DFT results

Zn3MgO4 (P3m1) | DFT (PBEsol) | formation energy per atom: -1.80 eV per atom
VHfSe4 (P2/m) | PBE+D3(BJ) | unit-cell edge length a: 5.932 Å | unit cell dimension b: 3.532 Å | c-axis length: 6.139 Å | theoretical density: 7.040 g/cm^3 | average nearest-neighbour interatomic distance: 2.549 Å | conventional-cell β: 90.11 deg
NiLaC2, film, in (010) orientation,, ~9 Å thick, indexed on the ordered crystal's axes, outermost C replaced by Si | DFT (r2SCAN) | DOS within ~0.2 eV of EF: 0.370 states/eV per atom | electron spin polarization in an energy window around EF: 0.82 % | highest spin moment of any atom: 0.108 μ_B
TiZrPb2O6 (P4mm) | WC | calculated largest gap near EF: 1.797 eV | calculated E_gap (HOMO-LUMO): 1.797 eV
Sn5SSe4 (R-3m), (11-20) face, 4.2 Å thick layer | DFT (PBE) | ionization potential: 4.76 eV
Sn2Co (I4/mcm), (101) face, 6.1 Å thick layer | DFT (PBEsol) | surface energy: 0.95 J/m2
LiSiNO (Pca21), (100) surface, 5.2 Å film | HSE06@PBE | calculated band-gap energy: 4.75 eV
InBP2 (R3m), (11-20) surface, 3.6 Å film | DFT (PBE) (remark: doubtful: it includes the strain energy of another functional's geometry) | surface energy: 0.08 J/m2
D019 Ti3Ga (P63/mmc), (0001) surface, 11.5 Å film | DFT (PBEsol) | E_vac − EF: 4.21 eV
wurtzite SiGe (P63mc) | DFT (PBEsol) | calculated band-gap energy: 0.35 eV [measured: Si0.5Ge0.5 (alloy, amorphous): optical gap 1.45 eV (film, hydrogenated a-Si,Ge:H, about 50 at.% Ge, glow discharge, Tauc plot)]
Ga2PSb (R3m), (11-20) face, 4.0 Å thick layer | DFT (LDA) | electron affinity (EA): 3.95 eV
C54 TiSi2, (010) face, 8.1 Å thick layer | DFT (PBE) | E_vac − EF: 4.66 eV [measured: TiSi2 (Fddd): work function 4.1 eV]
CdGeCl6 (R3), atomically thin sheet, 2-layer slab | PBE+D3(BJ) (remark: doubtful) | ionization potential: 7.73 eV
cassiterite (SnO2), N_O defect, doped with 6.25% nitrogen and biaxially strained by +3% in the (001) plane | DFT (LDA) | net magnetic moment of the simulation cell (spin only): 1 μ_B | highest spin moment of any atom: 0.665 μ_B
SnTiHf2S8, atomically thin sheet | GLLB-SC | calculated band-gap energy: 1.53 eV
Al3In3PAs5 (Pmm2), V_As^0 defect (site 5 of 5), periodic cell with 24 atoms | DFT (PBE) (remark: doubtful) | net magnetic moment of the simulation cell (spin only): 0.406 μ_B | highest spin moment of any atom: 0.025 μ_B
SnOS (P213), (001) surface, 5.7 Å film | DFT (PBEsol) | ionization potential: 6.01 eV
CuAu-ordered GaAlAs2, As_Ga^0 defect, vs. pure elements, 32 atoms/cell | DFT (PBE) | defect formation enthalpy ΔHf: 1.90 eV
ZnMgSSe (P3m1), V_Se^0 defect (next to 4 Mg), periodic cell with 48 atoms | DFT (PBE) | average nearest-neighbor outward relaxation at the defect site: -0.277 Å | displacement d_max of the most displaced host atom: 0.291 Å
PdTeSe (P3m1), (11-20) face, 3.9 Å thick layer | PET-OMAD-S (machine-learned potential) | surface energy: 0.57 J/m2
Al2NiMn (P4/mmm), (110) face, 7.8 Å thick layer | DFT (LDA) | average nearest-neighbour interatomic distance: 2.422 Å | film thickness (nucleus to nucleus): 6.102 Å | separation of the closest pair of atoms: 2.374 Å
perovskite KMgF3 (Pm-3m), neutral K vacancy, 40-atom cell, from the pure elements | DFT (r2SCAN) | defect formation enthalpy ΔHf: 7.32 eV
AlScYN3 (P3m1), (11-20) face, 8.0 Å thick layer | PET-OMAD-S+D3(BJ) (machine-learned potential) | surface energy: 2.88 J/m2
Ga5AlAs6 (Cm), (010) face, 12.2 Å thick layer | DFT (PBE) | electron affinity (EA): 4.01 eV
Zr3N2 (R-3c), (0001) face, 5.2 Å thick layer | PET-OMat-S (machine-learned potential) | surface energy: 2.15 J/m2
Zn2MgO3 (I-4m2), V_Zn^0 defect, periodic cell with 30 atoms | DFT (LDA) | net magnetic moment of the simulation cell (spin only): 1.996 μ_B | highest spin moment of any atom: 0.181 μ_B
Ti2GeO6 (C2) | rigid-ion Morse (force field) (remark: doubtful) | K0: 95 GPa
MoSi2-type AlAu2, (001) face, 4.4 Å thick layer | DFT (r2SCAN) | DOS within ~0.2 eV of EF: 0.395 states/eV per atom
WSiC2 (P3m1), Si_C^0 defect (next to 1 Si and 3 W), vs. pure elements, 32 atoms/cell | PET-OMat-S (machine-learned potential) | defect formation enthalpy ΔHf: 1.29 eV
In3AsSb2 (Cm), V_Sb^0 defect, vs. pure elements, 30 atoms/cell | DFT (r2SCAN) (remark: doubtful) | defect formation enthalpy ΔHf: 2.57 eV
cubic InP (F-43m) | DFT (PBE) | GH: 31.93 GPa | VRH Young's modulus: 81.56 GPa | elastic stiffness coefficient c11: 88.98 GPa | elastic stiffness coefficient c12: 47.03 GPa | elastic stiffness coefficient c44: 42.32 GPa | Poisson's ratio (Voigt–Reuss–Hill average): 0.277 [measured: shear modulus 33 GPa, Young's modulus 89 GPa, C11 102.8 GPa (sphalerite), C12 57.6 GPa (single crystal, 298 K), C44 46 GPa (cubic ZnS structure), Poisson's ratio 0.369 (zincblende, 300 K, stress and strain within {111} plane; derived from measured elastic constants, ultrasonic wave velocity)]
ScAgGe, (10-10) film, about 8 Å thick (on the ordered crystal's own axes) | r²SCAN+rVV10 | E_vac − EF: 3.85 eV